Task: estimate the r²SCAN result for the 12 O atoms (those within 4 Å of the defect) at an O vacancy (charge 0; the missing O was bonded to 2 Ga and 2 Zn; nearest metals Ga at 1.5 Å, Ga at 1.6 Å, Zn at 2.5 Å, Zn at 3.3 Å and Zn at 3.6 Å) in amorphous InGaZnO4 of low density (5.24 g/cm³) (remark: not checked against measurements; a learned potential made the glass).
Answer: average O 1s XPS binding-energy shift (initial-state approximation, referenced to the same atoms without the defect) -0.19 eV

Q: What does ωB97M-V//r²SCAN+rVV10 give for the etch reaction InF3(s) + 3 Hhfac(g) → In(hfac)3(g) + 3 HF(g) of bulk InF3 (R-3c) (remark: only r2SCAN+rVV10 has a lab check's verdict)?
A: The overall reaction energy, normalized per atom removed is 1.45 eV.

Q: What does rev-vdW-DF2//r²SCAN+rVV10 give for bis(tert-butylimido)bis(dimethylamido)molybdenum adsorbed on a full inhibitor layer of acetylacetone (enol) (bound by Hacac → C5H7O2* + ½ H2; 3.4 per nm²) on bare TiN(100) surface (cell footprint 1.78 nm²) (remark: not checked against measurements; its electronic state is in doubt)?
A: The molecular E_ads, negative for exothermic adsorption is -0.68 eV.

Task: estimate the HISS result for regular In-O bonding site near the all-amorphous interface of SiO2 on InGaZnO4 (1.8 Å into the amorphous InGaZnO4 from interface 1, total charge 0, reaction: among the atoms of In-O + HF, a step that breaks In-O, In-O, Zn-O, Zn-F, Zn-O and O-H and forms In-O, In-F, Zn-O, Zn-O and O-H) (remark: one path at one site in one model; a more direct path may be much lower; may include a change elsewhere in the stack; not checked against measurements).
Answer: ETS relative to neutral site + HF(g) 0.91 eV

Task: estimate the ωB97M-V//ωB97X-D3(BJ) result for the gas-phase dissociative ionization e⁻ + NtBu → tBu⁺ + N + 2 e⁻ (parent molecule: tert-butylnitrene) (remark: not checked against measurements).
Answer: thermochemical threshold at 0 K 9.73 eV

Task: estimate the LAK on r²SCAN geometries result for an O atom (bonded to 1 In and 2 Ga; 3.72 Å from the defect) at an O vacancy holding one H (charge +1; as H on metal; the missing O was bonded to 1 In and 2 Ga; nearest metals Ga at 1.8 Å, In at 2.2 Å, Ga at 2.9 Å, Ga at 3.4 Å and Ga at 3.6 Å) in amorphous 2:3:1 indium-gallium-zinc oxide (remark: such values missed their lab check; a learned potential made the glass; includes a lasting rearrangement of the glass).
Answer: ¹⁷O NMR quadrupolar coupling parameter C_Q 4.51 MHz

Q: What does r²SCAN give for tetragonal (P42/nmc) Hf0.5Zr0.5O2 with Ga on 6.25% of the cation sites and compensating vacancies on 1.56% of the O sites (clamped to the polar phase's (111) plane at 0% biaxial strain, in its own lowest orientation, one quasi-random Hf15Zr15Ga2O63 cell) (remark: the same calculation in r2SCAN+rVV10 missed its lab check; the tetragonal cell is distorted, and is tetragonal only on average)?
A: The total energy relative to the ferroelectric orthorhombic (Pca2_1) film is 15.7 meV per formula unit.

Task: estimate the transition-state theory on optB88-vdW//r²SCAN+rVV10 result for MoOCl4 adsorbed on a full inhibitor layer of acetylacetone (enol) (bound by Hacac → C5H7O2* + ½ H2; 2.7 per nm²) on pristine W(110) (cell footprint 1.48 nm²) (remark: not checked against measurements; each molecule is taken to wait as the bound ion; the adsorbed precursor is ionized, so this holds only at about one per cell; with estimated vibrations).
Answer: activation energy for molecular desorption from the Arrhenius equation at 400 °C 1.54 eV, base-10 logarithm of the rate constant for desorption of the intact molecule in s⁻¹ at 250 °C 1.7, base-10 logarithm of the rate constant for desorption of the intact molecule in s⁻¹ at 400 °C 5.0 and base-10 logarithm of the rate constant for desorption of the intact molecule in s⁻¹ at 550 °C 7.1

Task: estimate the HSE06 on r²SCAN geometries result for an O atom (bonded to 2 Ga and 1 Zn; 3.61 Å from the defect) at interstitial H (charge +1; as a hydroxyl; nearest metals Ga at 2.4 Å, Ga at 2.4 Å, Ga at 2.7 Å, Ga at 2.8 Å and Ga at 3.2 Å) in amorphous 1:2:1 indium-gallium-zinc oxide (remark: such values missed their lab check; a learned potential made the glass; includes a lasting rearrangement of the glass).
Answer: ¹⁷O NMR quadrupolar coupling parameter C_Q 5.18 MHz

Q: What does harmonic transition-state theory on r²SCAN+rVV10//rev-vdW-DF2 give for the reaction AlH3F* + RuF4* → RuHF4* + AlH2F* on Ru(0001) (remark: the same calculation in rev-vdW-DF2 missed its lab check on barriers; only an estimate, as no saddle converged)?
A: The log10 k_fwd (s⁻¹ per site, unit coverages) at 200 °C is -7.4, the log10 k_fwd (s⁻¹ per site, unit coverages) at 300 °C is -4.0, the log10 k_fwd (s⁻¹ per site, unit coverages) at 400 °C is -1.6 and the base-10 logarithm of the per-site reverse rate constant in s⁻¹ at 300 °C and unit coverages is 0.6.

Q: What does optB88-vdW//rev-vdW-DF2 give for SiH adsorbed on Ni(111) (0.85 nm² of surface per periodic cell) (remark: not checked against measurements; at best metastable in rev-vdW-DF2)?
A: The average formation energy per adsorbed species at 15.3 per square nanometre, relative to SiH4 and H2 in the gas phase is -0.52 eV.

Task: estimate the r²SCAN result for antipolar Pbca-ZrO2 with 3.12% of the host cations replaced by magnesium and 1.56% of the oxygen sites left vacant to compensate (0% biaxial strain relative to the polar phase's (111) plane, lowest-energy orientation for this phase, one Zr31MgO63 SQS cell) (remark: not checked against measurements).
Answer: min(apc, bpc, cpc) 5.056 Å, intermediate edge length of the pseudocubic cell 5.107 Å and longest pseudocubic axis 5.276 Å

Task: estimate the transition-state theory on rev-vdW-DF2//r²SCAN+rVV10 result for the reaction O-H* + Ru(dmbd)(CO)3 → O-Ru(CO)3(dmbd·H)* (Ru(dmbd)(CO)3 = tricarbonyl(2,3-dimethylbutadiene)ruthenium) at a full inhibitor layer of acetic acid (bound by AcOH + OH* → C2H3O2* + H2O; 3.4 per nm²), less one molecule per cell, on amorphous SiO2 film surface with an areal OH density of 4.1/nm² (1.45 nm² slab cell, gas phase at 10 Pa) (remark: not checked against measurements; one patch of a glass that a learned potential made; the slab has a lower form; with estimated vibrations).
Answer: Arrhenius activation energy Ea with the adsorbed state as initial state, T = 250 °C 1.25 eV, log10 of the first-order rate constant for reaction of the adsorbed species, in s⁻¹, at 250 °C 0.6, log10 kr (reverse reaction, kr in s⁻¹) at 250 °C 3.9 and log10(forward TOF / s⁻¹) at 250 °C, without the back reaction -8.5

Task: estimate the rev-vdW-DF2 result for a pseudomorphic Ir overlayer on Cu(110) (remark: the same calculation in r2SCAN+rVV10 missed its lab check on wetting).
Answer: energy per atom to add ML 1, referenced to strain-free bulk metal (negative if wetting) 1.11 eV, energy per atom to add ML 2, referenced to strain-free bulk metal 0.02 eV, energy per atom to add ML 3, referenced to strain-free bulk metal 0.47 eV, formation energy of the first monolayer per unit area, from the bulk metal and the bare substrate 1.94 J/m2, per-atom atomization energy of the first adsorbed monolayer, to free atoms and the bare substrate 6.60 eV and energy cost per atom of placing the first monolayer in the second layer, with the substrate's top layer above it -0.64 eV

Q: What does DD-r²SCAN give for V_Al in θ-alumina (minimum-energy configuration at every charge state) (remark: the supercell may bias an open shell's anisotropy; not checked against measurements)?
A: The biaxial strain coefficient of the formation energy ((001) plane, tensile strain positive) in charge state -2, Fermi energy at the valence-band maximum is 220 meV/% and the formation energy change per unit tensile strain under [100] uniaxial stress, q = -2, EF at the valence band maximum is -45 meV/%.

Task: estimate the harmonic transition-state theory on RPBE//rev-vdW-DF2 result for dissociation of adsorbed cyclo[CCHCHCHCH] into cyclo[CCCHCHCH]* and H* on Al/Sc-terminated Al3Sc(111).
Answer: base-10 logarithm of the forward reaction rate constant in s⁻¹ at 200 °C -0.2, base-10 logarithm of the forward reaction rate constant in s⁻¹ at 300 °C 2.1, base-10 logarithm of the forward reaction rate constant in s⁻¹ at 400 °C 3.8 and base-10 logarithm of the per-site reverse rate constant in s⁻¹ at 300 °C and unit coverages 1.7

Task: estimate the harmonic transition-state theory on r²SCAN+rVV10//rev-vdW-DF2 result for Al(CH3)BrCl* → Al(CH3)Br* + Cl* on the Al-terminated Al3Ti(110) surface (remark: the same calculation in rev-vdW-DF2 missed its lab check on barriers).
Answer: base-10 logarithm of the forward reaction rate constant in s⁻¹ at 200 °C 10.1, base-10 logarithm of the forward reaction rate constant in s⁻¹ at 300 °C 10.6, base-10 logarithm of the forward reaction rate constant in s⁻¹ at 400 °C 10.9, base-10 logarithm of the per-site reverse rate constant in s⁻¹ at 300 °C and unit coverages 12.2 and log10 of the reactive sticking coefficient at 300 °C 0.0

Task: estimate the HSE06//r²SCAN+rVV10 result for the removal of one surface atom as ZnF2(g) on hydroxylated wurtzite ZnO(0001), with 5.6 bridging OH per nm², after adsorbing 1.8 HF per nm² (1.08 nm² cell) (remark: not checked against measurements; a rebuilt layer, which a real surface needn't reach; an upper bound; the polar slab has an unscreened field).
Answer: E_removal (easiest site found, any ligands from the surface) 4.21 eV

Q: What does r²SCAN give for interstitial O in amorphous In-Ga-Zn oxide (In:Ga:Zn = 1:3:6) (charge -2, as an oxide ion, with O bonded to Ga at 1.93 Å, Zn at 2.02 Å, Zn at 2.03 Å, Zn at 2.22 Å) (remark: a learned potential made the glass)?
A: The highest harmonic vibrational frequency of the defect atoms (host fixed) is 496 cm⁻¹ and the net Bader charge of that oxygen atom is -1.32 e.

Task: estimate the harmonic transition-state theory on RPBE//rev-vdW-DF2 result for Al/Ni-terminated NiAl(110): Al(Me-amd)(CH3)2* -> Al(CH3)2* + Me-amd* (Me-amd: N,N'-dimethylacetamidinate) (remark: the reactant is unbound in this method, so this means little).
Answer: base-10 logarithm of the forward reaction rate constant in s⁻¹ at 200 °C 10.4, base-10 logarithm of the forward reaction rate constant in s⁻¹ at 300 °C 10.9 and base-10 logarithm of the forward reaction rate constant in s⁻¹ at 400 °C 11.3

Task: estimate the rev-vdW-DF2 result for the TS for inward diffusion of H at Sc-terminated ScSi(010) (axes c < a < b, 1.7 H atoms/nm², between its most stable site up to 2.15 Å deep and that 2.15 to 4.3 Å deep) (remark: run without spin, though it may be magnetic).
Answer: H height above the topmost atoms of the clean surface -2.50 Å, d_min(H–Si) 1.65 Å, d_min(H–Sc) 1.95 Å and Bader net atomic charge Q(H) -0.77 e

Task: estimate the LAK + Boltzmann transport with a constant mean free path result for orthorhombic LuOsB2 (Pnma, No. 62) (r²SCAN geometry, b < a < c setting) (remark: not checked against measurements).
Answer: transverse ordinary magnetoresistance Δρ/ρ0 (three-axis mean, B × mean free path = 100 T·nm) 1.9 %, transverse ordinary magnetoresistance Δρ/ρ0 (three-axis mean, B × mean free path = 1000 T·nm) 54 %, orbital Δρ∥/ρ0 averaged over three axes at Bℓ = 100 T·nm 1.1 % and orbital Δρ∥/ρ0 averaged over three axes at Bℓ = 1000 T·nm 18 %

Q: What does TASK on r²SCAN geometries give for GaAs (F-43m) with Cd on 3.12% of the Ga sites (6.9×10²⁰ cm⁻³) (periodic array of neutral dopants, at the undoped r2SCAN lattice, no spin-orbit coupling) (remark: not checked against measurements)?
A: The doped-to-undoped band velocity ratio at the Fermi surface, corrected for supercell band folding is 0.97, the retained spectral weight (unfolded band, Fermi surface) is 86 %, the Cd band character at EF is 4.0 % and the contribution of the replaced host atom to the band at the Fermi surface before doping is 0.8 %.

Q: What does DD-RSH-CAM give for Ag_Sn in inverse spinel zinc orthostannate (P4_122, No. 91) (remark: a charge may not be stable)?
A: The minimum stable charge state is -3 e.